Computed values

ZnBe3TeS3 [R3m, No. 160]; optPBE-vdW; hole mass (harmonic mean over directions) 0.420 m_e; shear modulus (Hill average) 45.90 GPa; Young's modulus (Hill average) 113.9 GPa; highest zone-centre vibration of the computed cell 590.4 cm⁻¹; energy of mixing from Be3ZnTe4 and Be3ZnS4 in the P-43m structure 76.22 meV/atom; Poisson's ratio (Hill average) 0.241